With PBE, we obtain for orthorhombic C3 N3 Ta5 V1 in Imm2 (remark: doubtful: it includes the strain energy of another functional's geometry) an energy of formation of -0.77 eV/atom. Calculations on tetragonal Ge2 Hf1 O8 Zr1 in I-4 ((001) plane strained biaxially by +1%) with SevenNet-l3i5+D3(BJ) (machine-learned potential) yield a volume of 10.7 Å³/atom. Calculations on rhombohedral ordered Cd0.8Hg0.2Te in R3m ((0001) plane strained biaxially by +1.6%) with revPBE yield a volume of 38.9 Å³/atom. With PET-MAD-S 1.6 (machine-learned potential), we obtain for omeiite (OsAs2) in Pnnm a bulk modulus of 162 GPa.